DFT results

(2×1)-reconstructed Si(100) surface with each dimer atom capped by a single Cl, etch step (*Si)2(*SiCl)SiCl + HF(g) → (*Si)2(*SiCl)SiF + HCl(g) (HF replacing Cl), 1.18 nm² supercell / RPBE//r2SCAN+rVV10 (remark: not checked against measurements) / E_ads = E(surface + reactant) − E(surface) − E(reactant) 0.02 eV / E(separated products) − E(separated reactants) -0.29 eV / reaction energy from separated reactants to adsorbed products -0.28 eV / E_des of the gaseous product -0.01 eV
(101)-oriented α-cristobalite SiO₂ with 4.9 single surface silanol groups per square nanometer, etch step (*O)2ZrF2 + H2O(g) → (*O)ZrF2(OH)···*OH (H2O adding across the Zr-O back bond; once the site has reacted with 1 HF; Zr in place of the reacting Si atom; the site also has a dative bond to *OH), 1.63 nm² supercell / RPBE//r2SCAN+rVV10 (remark: not checked against measurements) / E_ads = E(surface + reactant) − E(surface) − E(reactant) -0.40 eV / reaction energy from separated reactants to product 0.29 eV / relative energy of the product at the best site found (separated reactants as zero) 0.27 eV